First-principles data

r2SCAN ΔSCF run on diamond cubic Si (space group Fd-3m), Sb on Si's site next to interstitial O, charge +1, atom: Si with 1 O at 1.60 Å, 2 Si at 2.31 Å and 1 Sb at 2.55 Å, 1.6 Å from the defect (remark: such values missed their lab check; one k-point can split like atoms by about 0.3 eV; the frozen core may make Si's shifts 10 to 20% too large) finished: Si 2p BE shift vs. pristine crystal = 1.19 eV, Si 2p initial-state CLS vs. defect-free bulk = 0.91 eV, final-state contribution to the Si 2p core-level shift relative to the perfect crystal = 0.28 eV